DFT results

Q: What does PET-OMat-S (machine-learned potential) give for ordered Hf0.5Zr0.5O2 (P-42_1m)?
A: The volume is 12.9 Å³/atom.

Task: estimate the DFT (PBE) result for 1T-PtSSe (remark: doubtful).
Answer: density of states within about 0.2 eV of the Fermi level 0.140 states/eV per atom